First-principles data

Crystal & System & Method & Remark & Result \\
\hline
bare Ru(0001) & reaction RuO4 → RuO3* + O* at a full inhibitor layer of acetic acid (bound by AcOH → C2H3O2* + ½ H2; 7.6 per nm²), less one molecule per cell,, 1.57 nm² cell, gas at 10 Pa & transition-state theory on rev-vdW-DF2//r²SCAN+rVV10 & not checked against measurements; its electronic state is in doubt; the product can fall back, so it assumes a further step that takes 1 s; with estimated vibrations & log10 of the net rate per site in s⁻¹ at 150 °C, for this reaction in the absence of competing ones -3.9; log10 of the net rate per site in s⁻¹ at 250 °C, for this reaction in the absence of competing ones -3.1; log10 of the net rate per site in s⁻¹ at 350 °C, for this reaction in the absence of competing ones -2.5 \\
dried a-SiO$_2$ with strained, exposed Si atoms and 1.4 free OH groups per nm² & N atom (bonded to 3 C; one of 2 alike) of intact adsorbed 1,3-dimethylimidazol-2-ylidene, coverage = 0.69/nm2 & HSE06 ΔSCF on r²SCAN+rVV10 geometries & not checked against measurements; one small patch, and a learned potential made the glass; the surface is metastable, as it has a lower form & core-level N 1s binding-energy shift (relative to N bonded to 3 C in gaseous IMe) 1.73 eV \\
a-InGaZnO$_4$ (low density, 5.24 g/cc) & In atom (with a share of the trapped electrons; neighbours O at 2.19, 2.22, 2.25 and 2.42 Å; nearest metal In at 2.93 Å; 1.65 Å from the defect) at an O vacancy (charge 0; the missing O was bonded to 2 In and 1 Zn; nearest metals In at 1.6 Å, In at 1.7 Å, Zn at 2.2 Å, Ga at 3.2 Å and Zn at 3.3 Å) & r2SCAN meta-GGA & not checked against measurements; a learned potential made the glass; with the core hole its sign may differ & initial-state ΔBE(In 1s) vs. the In mean in the defect-free film 0.68 eV; initial-state In 1s core-level binding energy shift relative to the same atom in the defect-free structure 0.53 eV \\
hydroxylated m-HfO$_2$(001) with 7.6 bridging OH/nm² & band of the O-H stretch of hydrogen-bonded OH bonded to two Hf (2 modes per cell) at the reacting site before the step O-H* + SiMe3(NMe2) → O-SiMe3* + HNMe2, A$_{cell}$ = 1.1 nm² & DFT (PBEsol) & not checked against measurements & infrared intensity I$_⊥$ (per cell, field perpendicular to the surface plane) 4.8 km/mol \\
borophosphosilicate glass (Si$_{28}$B$_6$P$_4$O$_{75}$, B:P:Si = 3:2:14) & reaction P=O + H2O → P(OH)-OH of one molecule with one P=O bond, at one 1.46 Å bond picked for a low product, with the attacked P bonded to 4 O, and the double bond's O to 1 P & rev-vdW-DF2 on r²SCAN+rVV10 geometries & barely checked against measurements; the glass is a bond-switching model; probably about 0.2 eV too low, to judge by coupled cluster on molecules & ΔE‡ (relative to the separated gas molecule and glass) 1.51 eV \\
Si(100)(2×1)-F, one F atop each dimer atom & etch step (*Si)GeF3 + *Si-F → *Si + *Si + GeF4(g) (GeF4 leaving, with a neighbour's F; once the site has reacted with 2 F2; Ge in place of the reacting Si atom), A = 1.18 nm² per surface cell & r²SCAN+rVV10 & not checked against measurements & ΔE$_{rxn}$ (to adsorbed products) 2.00 eV \\